reaction of adsorbed Mo(CO)6 with adsorbed O to give adsorbed Mo(CO)5 and adsorbed CO2 on Mo(110) pre-covered with 4.6 O atoms per nm², periodic surface cell of 1.75 square nanometres | r²SCAN+rVV10//rev-vdW-DF2 (remark: the same calculation in rev-vdW-DF2 missed its lab check on clean surfaces' barriers; the barrier may be too high, as the path starts above the reactants' lowest state; the clean surface's cell may differ in width) | energy of the transition state less that on the clean surface, both relative to the gas: 0.73 eV
O loss from MoOBr* to give MoBr* and O* on the Si-terminated (112) facet of tetragonal-phase MoSi2 already covered by 12.1 O adatoms per nm², periodic surface cell of 1.24 square nanometres | r²SCAN+rVV10//rev-vdW-DF2 (remark: the same calculation in rev-vdW-DF2 missed its lab check on clean surfaces' barriers; the layer has a lower arrangement that the search missed; the barrier may be too high, as the path starts above the reactants' lowest state; the surface itself rearranges; the layer rearranges into a higher form than its reference, and a lower one may exist; may include a further rebuilding of the surface) | energy of the transition state less that on the clean surface, both relative to the gas: 2.66 eV
reaction Ru(tmm)(CO)3* → Ru(tmm)(CO)2* + CO* on Ru(0001) precovered with 10.1 O per nm², 1.59 nm² cell, tmm: trimethylenemethane | r²SCAN+rVV10//rev-vdW-DF2 (remark: the same calculation in rev-vdW-DF2 missed its lab check on clean surfaces' barriers; the clean surface's value is doubtful) | energy of the transition state less that on the clean surface, both relative to the gas: 1.88 eV
reaction Rh(C2H4)2(Cp)* → Rh(cyclo[CCHCHCHCH])(C2H4)2* + H* on Rh(111) precovered with 5.7 NH per nm², periodic surface cell of 1.57 square nanometres | rev-vdW-DF2 (remark: this method missed its lab check on clean surfaces' barriers; it binds differently on the clean surface) | energy of the transition state less that on the clean surface, both relative to the gas: 0.79 eV
reaction AlCl* → Al* + Cl* on Al/Ni-terminated NiAl(110) precovered with 10.7 O per nm², periodic surface cell of 0.94 square nanometres | optB88-vdW//rev-vdW-DF2 (remark: the same calculation in rev-vdW-DF2 missed its lab check on clean surfaces' barriers; the surface itself rearranges; only an estimate, as no saddle converged; the clean surface's value is doubtful; the top lies below the separated reactants or products) | energy of the transition state less that on the clean surface, both relative to the gas: -1.60 eV
SiH3I(a) → SiH3(a) + I(a) on Si-terminated C54-TiSi2(111) with 15.4 atoms/nm² of predeposited Si, periodic surface cell of 1.36 square nanometres | RPBE//rev-vdW-DF2 (remark: the surface itself rearranges; the layer is metastable; the clean surface's value is doubtful) | energy of the transition state less that on the clean surface, both relative to the gas: 0.05 eV
reaction Cu(hfac)(vtms)* → Cu(vtms)* + hfac* on Al-terminated θ-CuAl2(001) precovered with 21.9 Cu per nm², 1.83 nm² cell, hfac: hexafluoroacetylacetonate, vtms: vinyltrimethylsilane, SiC5H12 | rev-vdW-DF2 (remark: this method missed its lab check on clean surfaces' barriers; the saddle has no imaginary mode on a rigid slab; the surface itself rearranges; counts from the reactant's rearranged layer; the layer is metastable; it binds differently on the clean surface) | energy of the transition state less that on the clean surface, both relative to the gas: 1.21 eV
elementary step C2H2_ad → 2 CH_ad on Ir(111) with a Zn precoverage of 15.5 × 10¹⁴ atoms/cm², periodic surface cell of 1.03 square nanometres | rev-vdW-DF2 (remark: this method missed its lab check on clean surfaces' barriers; the saddle has no imaginary mode on a rigid slab; the clean surface's value is doubtful) | energy of the transition state less that on the clean surface, both relative to the gas: 3.87 eV